Computed values

Mo Σ9(221) grain boundary (structure 2) by PET-MAD (a learned potential) → grain boundary energy 2.09 J/m², excess volume V$_{ex}$ 0.182 angstrom
intergranular boundary parallel to (11$\bar{2}$1) in Ru by r2SCAN (on a learned potential's structure, coarse mesh) → grain boundary energy 1.01 J/m²
copper sigma-11 (113) grain boundary by r2SCAN meta-GGA → grain boundary energy 0.357 J/m², excess volume V$_{ex}$ 0.152 angstrom, grain boundary specific resistivity 0.06132 fΩ m²